{"compound": "monoclinic BaSc2O4", "space_group": "C2/c, #15", "method": "DFT-r2SCAN", "formation energy [eV/atom]": -3.60}
{"compound": "triclinic K4(S4)(SH)2", "space_group": "P1, #1", "method": "r2SCAN+rVV10", "formation energy [eV/atom]": -0.84}
{"compound": "trigonal BiVO4", "space_group": "P3_221, #154", "method": "DFT-PBEsol", "formation energy [eV/atom]": -1.98}
{"compound": "defect chalcopyrite CdGa2S4", "space_group": "I-4", "method": "r2SCAN+rVV10", "formation energy [eV/atom]": -0.84}
{"compound": "tetragonal Rb2PtGeTe4", "space_group": "I4/mcm, #140", "method": "r2SCANh", "formation energy [eV/atom]": -0.73}
{"compound": "cubic CaTi6VN8", "space_group": "Fm-3m, #225", "method": "DFT-r2SCAN", "formation energy [eV/atom]": -1.73}
{"compound": "tetragonal Fe5Si2Te2", "space_group": "P4_2/m, #84", "method": "DFT-r2SCAN", "formation energy [eV/atom]": 0.10}
{"compound": "Mn8CoPt7", "space_group": "I4/mmm", "method": "DFT-r2SCAN", "formation energy [eV/atom]": -0.65}
{"compound": "rhombohedral Na2Li4Mg10O13", "space_group": "R-3m, #166", "method": "r2SCAN+rVV10", "formation energy [eV/atom]": -2.57}
{"compound": "monoclinic NaSiSe2", "space_group": "P2/c, #13", "method": "DFT-r2SCAN", "formation energy [eV/atom]": -0.85}
{"compound": "orthorhombic KNbTeO6", "space_group": "Ima2, #46", "method": "DFT-HSE06", "formation energy [eV/atom]": -1.90}
{"compound": "orthorhombic Sb2TeSe2", "space_group": "Pnma, #62", "method": "r2SCAN+rVV10", "formation energy [eV/atom]": -0.22}
{"compound": "monoclinic Zr28Ti8In9Pb4C20Bi7Te", "space_group": "Cm, #8", "method": "DFT-r2SCAN", "formation energy [eV/atom]": -0.75}
{"compound": "trigonal Ti2NbAu2B4", "space_group": "P-3m1, #164", "method": "DFT-PBEsol", "formation energy [eV/atom]": -0.76}
{"compound": "orthorhombic ScAlO3", "space_group": "Pnma, #62", "method": "DFT-HSE06", "formation energy [eV/atom]": -3.44}
{"compound": "trigonal FeSi15H14", "space_group": "P3, #143", "method": "DFT-r2SCAN", "formation energy [eV/atom]": 0.06}
{"compound": "monoclinic Mg3Cu4CdP4", "space_group": "Pm, #6", "method": "HSEsol", "formation energy [eV/atom]": -0.42}
{"compound": "triclinic Zn2Ga2S5", "space_group": "P1, #1", "method": "DFT-r2SCAN", "formation energy [eV/atom]": -0.88}
{"compound": "trigonal CaY3BiSi3O13", "space_group": "P-3, #147", "method": "DFT-r2SCAN", "formation energy [eV/atom]": -3.25}
{"compound": "trigonal YMg3N3", "space_group": "P-31m, #162", "method": "DFT-r2SCAN", "formation energy [eV/atom]": -0.97}
{"compound": "rhombohedral Ni4In2RhSbO12", "space_group": "R3, #146", "method": "DFT-r2SCAN", "formation energy [eV/atom]": -1.30}
{"compound": "monoclinic Ta36N36H", "space_group": "Pm, #6", "system": "spin-restricted", "method": "DFT-r2SCAN", "formation energy [eV/atom]": -1.30}
{"compound": "La3AlHf5Se3S10", "space_group": "C2/m", "method": "DFT-r2SCAN", "formation energy [eV/atom]": -1.88}
{"compound": "monoclinic PdAlIrSiTe2", "space_group": "P2_1/c, #14", "method": "r2SCAN+rVV10", "formation energy [eV/atom]": -0.50}